DFT results

luzonite Ga0.75Al0.25As [No. 215], Ca_{Ga}, ordered structure, atoms exchanged with the bulk elements; rev-vdW-DF2 with HSE06 band edges (remark: not checked against measurements); formation energy with the Fermi level at midgap 0.30 eV; lowest-formation-energy charge state at midgap -1 e
Nb_Al defect in the topmost plane of the Al-terminated (100) surface of NiAl; r2SCAN+rVV10 on rescaled rev-vdW-DF2 geometries (remark: the same calculation in rev-vdW-DF2 missed its lab check on pure metals; the clean slab may be magnetic); substitution energy E_sub (Nb on the Al site, elemental solid reference states) 1.26 eV
amorphous In-Zn mixed oxide with a molar In-to-Zn ratio of 2:1, In atom (with a share of the trapped electrons; neighbours O at 2.14, 2.15, 2.15 and 2.21 Å; nearest metal In at 2.73 Å; 2.3 Å from the defect) at an O vacancy holding one H (charge -1; as H on metal; the missing O was bonded to 3 In; nearest metals In at 1.7 Å, In at 2.3 Å, In at 2.5 Å, In at 3.0 Å and In at 3.0 Å); r²SCAN (remark: a learned potential made the glass; the structure isn't a minimum in HSE06; it may ionize in a larger cell; metals trap two of the electrons, and in HSE06 such forms are almost never as stable as charge +1); change in atomic-sphere s occupancy Δns (same atom, with the defect minus without) 0.10
In-Ga-Zn oxide (amorphous, 4:1:1 metal atomic ratio), O atom (neighbours Ga at 1.89 Å (which has 5 O), In at 2.07 Å (5 O), In at 2.24 Å (5 O)), defect-free, melt-quenched sample 5, broadened by 1 eV, energy scale aligned to the experimental peak of ZnO; LAK with a full core hole on r2SCAN geometries (remark: such values missed their lab check; a learned potential made the glass); leading-edge position of the O K-edge XAS at σ_abs = 0.25 Mb 531.22 eV; E_centroid (O K-edge XAS, 528–548 eV) 538.33 eV; O K-edge NEXAFS peak position (1st of 3) 533.1 eV; O K-edge XAS peak position (peak 2 of 3) 537.2 eV; E_peak (O K-edge absorption, peak 3 of 3) 544.5 eV
diamond cubic silicon, S_{Si}–Ni_{i} center, charge +1, spin 1/2, about C1 symmetry, nucleus: Si with 4 Si at 2.34 to 2.35 Å, 5.23 Å from the atom with the most spin; HSE06 (remark: the isotropic part lacks core polarization); ²⁹Si A-tensor principal component of least magnitude -17.4 MHz; ²⁹Si principal hyperfine coupling constant (intermediate in magnitude) -18.7 MHz; ²⁹Si principal hyperfine coupling constant of largest magnitude -22.2 MHz
clean (110) surface of tungsten, C atom (bonded to 2 H, C and Zn) of intact adsorbed ZnEt2, areal coverage of 0.88 per square nanometer; r2SCAN ΔSCF on r2SCAN+rVV10 geometries (remark: its lab check passed, but had no case like this; at best metastable, as a reacted form is lower); C 1s core-level binding energy relative to EF (calibrated against one experimental peak) 282.99 eV
MoO2(acac)2 on Mo(321) bearing 7.8 H per square nanometre, 1.67 nm² cell, acac: acetylacetonate; rev-vdW-DF2; q_ads (Bader) -3.15 e; work function change upon adsorption, ΔΦ -1.08 eV; highest-frequency harmonic mode of the adsorbate 3109 cm⁻¹
Mo(CO)6 on clean GaN(10-10), adsorbed without dissociation, 1.01/nm²; r2SCAN+rVV10; minimum Mo-Ga distance between adsorbate Mo and surface Ga 2.96 Å; minimum O-Ga distance between adsorbate O and surface Ga 2.05 Å; minimum C-N distance between adsorbate C and surface N 1.38 Å; largest change in d(Mo–C) from the free to the adsorbed molecule 0.212 Å; largest change in d(C–O) from the free to the adsorbed molecule 0.128 Å